[PBE] Pd on Pd(100) at +2% strain, at 720 K and 100 ML/s: terrace barrier = 0.750 eV
[VASP (PBE)] Ag on the Pd(100) seed (+2% strain, 0.1 ML/s deposition at 272 K): terrace barrier = 0.507 eV, descent barrier = 0.491 eV, log10 of the islands per cm² = 12.92, seed left bare at 1 ML = 19.1 %, atoms swapped into the seed = 0.0 %
[PBE] Au deposited on Pd(100) at 290 K and 0.003 ML/s: terrace barrier = 0.594 eV, descent barrier = 0.502 eV
[VASP (PBE)] Rh grown at 0.01 ML/s on Rh(100) held at 470 K: terrace barrier = 0.800 eV, descent barrier = 1.03 eV, log10 of the islands per cm² = 12.53, seed left bare at 1 ML = 31.4 %, atoms swapped into the seed = 0.0 %